crystal, space group, method, result
Ba2Ag2ZnO2Se2, I4/mmm, DFT-r2SCAN, ab-plane effective electron mass 0.18 m0; electron effective mass along [001] 0.17 m0
Ca4PS2Br, P2/m, DFT-r2SCAN, electron mass parallel to the b-axis 0.32 m0; [101]-direction electron mass 0.34 m0; [10−1]-direction electron mass 1.5 m0
HgSnSe, R3m, r2SCAN+rVV10, ab-plane effective electron mass 0.50 m0; electron effective mass along [001] 0.47 m0
LiZnVF6, P321, r2SCAN+U, electron effective mass along [001] 42 m0